| Formula | Space group | System | Functional | Distance between Ga and its 2 nearest O neighbours [Å] | Ga–O stretching force constant for the 2 nearest O neighbors [eV/Å²] | 3rd shortest Ga–O interatomic distance [Å] | Ga–O bond-stretching force constant k (3rd closest O atom) [eV/Å²] | 4th shortest Ga–O interatomic distance [Å] | k_stretch(Ga–O) for the 4th nearest O [eV/Å²] |
|---|---|---|---|---|---|---|---|---|---|
| β-Ga2O3 | C2/m, #12 | octahedral Ga site | HSE06 hybrid DFT | 1.94 | 5.8 | 1.94 | 5.4 | 2.01 | 3.1 |